Crystal, Symmetry, Case, Functional, Remark, Result
PtSnTe₄, Imma, -, PBEsol, -, formation energy per atom -0.21 eV atom⁻¹
RuPdCuGa, Pmmm, -, PET-OMAD-S (machine-learned potential), -, formation energy per atom -0.20 eV atom⁻¹
CrNiPt₂, P4/mmm, -, r²SCAN+rVV10, -, mean atomic volume 13.5 A^3/atom
BaGe₃Pd, I4mm, external pressure of 0.5 GPa, PBEsol, -, density of states within about 0.2 eV of the Fermi energy 0.379 states/eV per atom
Lu₂Mg, P6₃/mmc, keeping the Lu₂In lattice, optB88-vdW, -, computed bandgap energy 0.00 eV
Br₅ITl₂Zr, I4mm, -, r²SCAN, -, formation energy per atom -1.43 eV atom⁻¹
ordered Ba₀.₅Sr₀.₅Te, R3̄m, uniaxial strain ∥ [112̄0]: +1.5%, HSE06, without LO-TO splitting, maximum zone-center phonon frequency (no LO-TO splitting) 131 cm-1
Ba₄Br₃H₄I, I4mm, -, r²SCAN, -, minimum optical phonon frequency ω_min at the Γ point (imaginary modes negative) 59.88 cm-1; mean electronic dielectric constant ε∞ 3.780; directionally averaged long-wavelength refractive index 1.944; extraordinary minus ordinary refractive index -0.013
HgSeSn₃Te₃, Amm2, -, MS-PBEl, -, density of states within about 0.2 eV of the Fermi energy 0.073 states/eV per atom
Al₂MoTi, Imm2, -, HSE06, -, mean atomic volume 15.4 A^3/atom
CuAu-ordered InGaP2, P-4m2, -1% uniaxial strain along [001], GFN1-xTB (tight binding), -, "energy relative to the unstrained structure 0.459 meV per atom; uniaxial stress (+ tensile, − compressive) -0.609 GPa"
Sc4Nb4Sn3Ge, I4mm, -, r²SCAN, -, density of states within about 0.4 eV of the Fermi energy 0.752 states/eV per atom
omega-Ti, -, uniaxial strain ∥ [11̄00]: -1.2%, r²SCAN, -, minimum optical phonon frequency ω_min at the Γ point (imaginary modes negative) 152.1 cm-1
BaSr2In, I4/mmm, -, HISS, without LO-TO splitting, maximum zone-center phonon frequency (no LO-TO splitting) 104 cm-1
ordered Cd₀.₈Hg₀.₂Se, R3m, external pressure of 2 GPa, Stillinger-Weber (force field), -, mean atomic volume 26.8 A^3/atom
GeSH2, Cm, -, rVV10, -, computed bandgap energy 2.07 eV